Compound & Space group & Case & Functional & Remark & dNN(Ta–C) [Å] & Spring constant for stretching between tantalum and the closest carbon atom [eV/Å²] & Distance from Ta to each of its 2nd to 3rd closest C neighbors [Å] & Radial force constant kr between Ta and each of the 2nd to 3rd closest neighbouring C atoms [eV/Å²] & dNN(Ta–Si) [Å] & Spring constant for stretching between tantalum and the closest silicon atom [eV/Å²] \\
\hline
4H-SiC & P63mc & interstitial Ta, 4H polytype, charge +3 & HSE & from a small supercell, whose images affect the defect strongly & 1.92 & 22.3 & 2.18 & 11.7 & 2.25 & 19.9 \\